Calculated properties

| Crystal | Space group | Case | Theory | Remark | Result | expt. |
|---|---|---|---|---|---|---|
| tetragonal SnSc2YC | P4/mmm, no. 123 | - | vdW-DF2 | - | wavenumber of the lowest-lying optical phonon at the Brillouin zone centre (negative if imaginary) 84.56 cm⁻¹ | - |
| tetragonal Mg3BN3 | P4/mmm, no. 123 | - | GGA-PBEsol | - | K0 121 GPa | - |
| monoclinic InTlCl6 | C2, no. 5 | -1.2% equibiaxial strain in (001) | HSE06+D3 | - | calculated band gap Eg 3.84 eV | - |
| cubic RhAgCs2F6 | Fm-3m, no. 225 | - | GGA-PBEsol | - | wavenumber of the lowest-lying optical phonon at the Brillouin zone centre (negative if imaginary) 67.45 cm⁻¹; energy at which optical absorption first reaches 10 per micrometre 2.543 eV; reflectance R at λ = 589 nm 14.34 %; RI at 589 nm 2.219; optical constant k at λ = 589 nm 0.011; RI at 193 nm 1.830 | - |
| Ti4RuNiAl6 | Imm2 | - | r²SCAN | - | crystal density 4.765 g/cm3; mean nearest-neighbour distance 2.715 Å; a 3.819 Å; cell length b 3.891 Å; lattice parameter c 24.07 Å; average distance from the Ru site to its 12 nearest neighbors 2.763 Å | - |
| tetragonal Ga3N2As | I-4m2, no. 119 | - | HSE06 | - | V/N 14.6 Å3/atom | - |
| trigonal ZnLiNaTe2 | P3m1, no. 156 | +3% equibiaxial strain in (0001) | HSE06 | - | calculated band gap Eg 1.58 eV | - |
| orthorhombic Au8TaZr3 | Immm, no. 71 | - | r²SCAN | - | near-Fermi-level density of states (DOS, window half-width ≈ 0.4 eV) 0.431 states/eV per atom | - |
| tetragonal AlCr6Si | P4/mmm, no. 123 | - | PBEsol+SOC | doubtful | calculated band gap Eg 0.00 eV | - |
| CuNbO3 | P21/c | +1% biaxial strain in the (001) plane | r²SCAN | - | calculated band gap Eg 0.91 eV | unstrained CuNbO3 (C2/m): band gap = 2.0 eV (approximate value) |
| Al5Ga2P6As | R3m | at 3 GPa | HSE06 | - | V/N 20.1 Å3/atom | - |
| trigonal Ga3InP3Sb | P3m1, no. 156 | - | LDA | - | V/N 23.1 Å3/atom | - |